First-principles data

BiAlS3 [P3m1], sheet, 2 layers by PBE+D3(BJ) (remark: doubtful) => electron affinity 3.69 eV
2H-WSSe, freestanding sheet, 1 monolayer by rev-vdW-DF2 (remark: doubtful) => electron affinity 3.37 eV